{"compound": "Cr3Mo", "space_group": "Fm-3m, no. 225", "method": "PBEsol", "bulk modulus K [GPa]": 277}
{"compound": "BeWO4", "space_group": "F-43m", "method": "PBEsol", "bulk modulus K [GPa]": 87}
{"compound": "rutile SnO2", "space_group": "P42/mnm", "system": "at 3 GPa", "method": "PBEsol", "bulk modulus K [GPa]": 206, "observed": "SnO2 (rutile, P42/mnm) at ambient pressure: bulk modulus = 212.3 GPa"}
{"compound": "AlBN2", "space_group": "Cm", "method": "rev-vdW-DF2", "bulk modulus K [GPa]": 215}
{"compound": "orthorhombic Ca2Si", "method": "PBEsol", "bulk modulus K [GPa]": 38}
{"compound": "rock-salt KBr", "space_group": "Fm-3m, no. 225", "method": "PBEsol", "bulk modulus K [GPa]": 16, "observed": "bulk modulus = 14.64 GPa (295 K, isothermal)"}
{"compound": "rock-salt ScSb", "space_group": "Fm-3m, no. 225", "system": "pressure: 4.5 GPa", "method": "PET-OMAD-S (machine-learned potential)", "bulk modulus K [GPa]": 86, "observed": "ScSb (Fm-3m) at ambient pressure: bulk modulus = 58 GPa"}
{"compound": "MoSiC2", "space_group": "P-4m2, no. 115", "method": "MACE-MPA-0 (machine-learned potential)", "bulk modulus K [GPa]": 154}
{"compound": "CuNiAl3", "space_group": "P3m1, no. 156", "method": "EAM (force field)", "bulk modulus K [GPa]": 88}
{"compound": "RuCuAl2", "space_group": "P4/mmm, no. 123", "method": "PET-OMat-S (machine-learned potential)", "bulk modulus K [GPa]": 154}
{"compound": "NiAs-type NiSb", "method": "PBEsol", "bulk modulus K [GPa]": 130}
{"compound": "γ''-NbNi3", "method": "PBEsol", "bulk modulus K [GPa]": 233}
{"compound": "Mo2AsN", "space_group": "P-6m2", "method": "PBEsol", "bulk modulus K [GPa]": 265}
{"compound": "CSiGe2", "space_group": "P-4m2, no. 115", "method": "PET-OMAD-S (machine-learned potential)", "bulk modulus K [GPa]": 110}
{"compound": "NaPb", "space_group": "P4/mmm, no. 123", "method": "PBEsol", "bulk modulus K [GPa]": 27}
{"compound": "RhCuAl2", "space_group": "Fm-3m, no. 225", "method": "PET-OMAD-S (machine-learned potential)", "bulk modulus K [GPa]": 156}